Computed values

Compound, System, Method, Remark, Defect level (0/-1) above E_V of a-ZrO2 [eV], (0/-1) charge transition level below the CBM of amorphous ZrO2 [eV], Defect level (0/-1) above E_V of a-Al2O3 [eV], (0/-1) charge transition level below the CBM of amorphous Al2O3 [eV]
H_i near the a-ZrO2/a-Al2O3 interface, "depth of 1.4 Å in amorphous Al2O3 from interface 2, 1 O neighbor(s) in charge state +1, 1 Zr neighbor(s) in charge state -1", DFT-HSE06, "one site in one model; a metastable level; the H stays a proton, with its electrons on the stack's own atoms; this method missed its lab check", 3.38, 1.68, 3.03, 2.41